{"compound": "MgScAu2", "space_group": "P63/mmc, No. 194", "method": "DFT-LDA", "mean atomic volume [Å³ per atom]": 18.4}
{"compound": "LuGaSe2", "space_group": "R-3m, No. 166", "method": "HSE", "mean atomic volume [Å³ per atom]": 25.9}
{"compound": "Cu2CdSiS3Se", "space_group": "Cm", "method": "BLYP+U", "mean atomic volume [Å³ per atom]": 21.9}
{"compound": "Cd2B", "space_group": "P-3m1", "method": "HSE", "mean atomic volume [Å³ per atom]": 16.3}